First-principles data

crystal & case & method & remark & result \\
\hline
HfO$_{2}$ (amorphous, 6.7 surface F per nm²) & reaction Ru(tmm)(CO)3 → Ru(tmm)(CO)2* + CO (Ru(tmm)(CO)3 = tricarbonyl(trimethylenemethane)ruthenium) at a full inhibitor layer of butanethiol (bound by BuSH + F* → C4H9S* + HF; 4.2 per nm²), 1.19 nm² periodic slab, gas held at 10 Pa & transition-state theory on r²SCAN+rVV10 & not checked against measurements; a higher saddle may lie on the way; a surface atom is drawn up, over an unknown barrier; an unconfirmed saddle; one patch of a glass that a learned potential made; the slab has a lower form; with estimated vibrations & log10(ν / s⁻¹) of the reaction out of the adsorbed state at 250 °C 12.7; log10 of the surface reaction rate constant relative to the adsorbed state, k in s⁻¹, T = 250 °C -17.7 \\
TiN(111), with a full layer of O in the places of the next N, and H on one O in three & HfCl4 adsorbed on a full inhibitor layer of 3-hexyne (bound by hexyne + H* → C6H11*; 3.1 per nm²), less one molecule per cell,, 1.62 nm² cell & rev-vdW-DF2//r²SCAN+rVV10 & not checked against measurements & non-dissociative adsorption energy (negative if bound) -0.46 eV \\
model native oxide of W: a-WO$_{3}$, 4.1 OH nm⁻² & reaction MoCl5 → MoCl4* + Cl* at a full inhibitor layer of trimethoxy(propyl)silane (bound by Si(nPr)(OMe)3 + H* → SiC5H13O2* + CH4O; 2.0 per nm²), less one molecule per cell,, lateral cell area: 1.46 nm² & r²SCAN+rVV10 & not checked against measurements; in the adsorbed product the ligand only bridges to the surface; one patch of a glass that a learned potential made & energy of the adsorbed products relative to the separated reactants -0.83 eV \\
clean (111) facet of Cu & reaction [C2H3O2]* + HfCp2Me2 → Me* + [C2H3O2]Hf(C5H5)2Me* (HfCp2Me2 = bis(cyclopentadienyl)dimethylhafnium) at a full inhibitor layer of acetic acid (bound by AcOH → C2H3O2* + ½ H2; 6.7 per nm²), less one molecule per cell,, 1.48 nm² periodic slab, gas held at 10 Pa & transition-state theory on optB88-vdW//r²SCAN+rVV10 & not checked against measurements; from a constrained structure, not a true saddle; the product can fall back, so it assumes a further step that takes 1 s; with estimated vibrations & log10 of the net rate per site in s⁻¹ at 150 °C, for this reaction in the absence of competing ones -2.1; log10 of the net rate per site in s⁻¹ at 250 °C, for this reaction in the absence of competing ones -2.1; log10 of the net rate per site in s⁻¹ at 350 °C, for this reaction in the absence of competing ones -3.0 \\
amorphous MoO3 with 4.1 OH per nm² (a model of molybdenum's native oxide), carrying the product of Ru(chd)(CO)3 → Ru(chd)(CO)2* + CO & reaction Ru(chd)(CO)2* + H2 → Ru(chd)(CO)2(H2) (which leaves the surface), lateral cell area: 1.46 nm² & optB88-vdW//r²SCAN+rVV10 & not checked against measurements; its electronic state is in doubt; one patch of a glass that a learned potential made; the precursor's own reaction is doubtful & energy of the adsorbed products relative to the separated reactants 0.30 eV; E$_{des}$ of the gaseous product 1.27 eV \\
clean (0001) facet of Co & reaction Ru(chd)(CO)3 → C9H7O3Ru* + H* (by C-H scission; Ru(chd)(CO)3 = tricarbonyl(1,3-cyclohexadiene)ruthenium), lateral cell area: 0.84 nm² & optB88-vdW//r²SCAN+rVV10 & r2SCAN+rVV10 missed its lab check on barriers; a higher saddle may lie on the way; a lower path may exist & energy barrier with respect to the adsorbed state 0.57 eV; TS energy relative to separated reactants -1.85 eV \\
clean (0001) facet of Ru & reaction C3H7O* + H2O → iPrOH + OH* at a full inhibitor layer of isopropanol (bound by iPrOH → C3H7O* + ½ H2; 3.8 per nm²), lateral cell area: 1.57 nm² & optB88-vdW//r²SCAN+rVV10 & r2SCAN+rVV10 missed its lab check on layers' densities and losses; a lower path may exist; a structure isn't fully relaxed; includes a rearrangement of the surface & energy barrier with respect to the adsorbed state 0.64 eV \\
a-Si$_{3}$N$_{4}$ with 4.3 NH$_{2}$/nm² and 4.3 NH/nm² & reaction N-H* + HfCp(NMe2)3 → N-Hf(NMe2)3* + CpH (HfCp(NMe2)3 = (cyclopentadienyl)tris(dimethylamido)hafnium), lateral cell area: 1.16 nm² & ωB97M-V//r²SCAN+rVV10 & r2SCAN+rVV10 missed its lab check on barriers; crowded by its periodic images; its edge-sharing tetrahedra may be unusually reactive; one patch of a glass that a learned potential made; the slab has a lower form & TS energy relative to separated reactants 0.40 eV \\